Formula  Case  Method  Remark  Result
surface reaction MoF3_ads → MoF2_ads + F_ads on single-crystal Mo(321)  -  rev-vdW-DF2  this method puts whole depositions too far uphill  reaction energy (each species adsorbed separately) -0.69 eV
surface reaction HCOOH_ads → COOH_ads + H_ads on single-crystal Ru(10-11)  -  r2SCAN+rVV10//rev-vdW-DF2  not checked against measurements  reaction energy (each species adsorbed separately) -0.85 eV
a-SiO2 with a surface OH coverage of 4.1 per nm²  reaction O-H* + Zr(NMe2)4 → O-Zr(NMe2)3* + HNMe2 (Zr(NMe2)4 = tetrakis(dimethylamido)zirconium) at a full inhibitor layer of bis(dimethylamino)dimethylsilane (bound by SiMe2(NMe2)2 + H* → SiC4H12N* + C2H7N; 2.1 per nm²), less one molecule per cell,, 1.45 nm² supercell  r2SCAN+rVV10  not checked against measurements; one patch of a glass that a learned potential made; the reference layer relaxed to a lower form; the slab has a lower form  reaction energy (from the separated reactants to the adsorbed products) -2.10 eV; reaction energy (from the separated reactants to the separated products) -1.34 eV
cyclo[CH(O)CHCHCHCHCH]_ad + O_ad → cyclo[CCHCH(O)CHCHCH]_ad + OH_ad on the (211) surface of Ir  -  RPBE//rev-vdW-DF2  not checked against measurements  reaction energy (each species adsorbed separately) 0.64 eV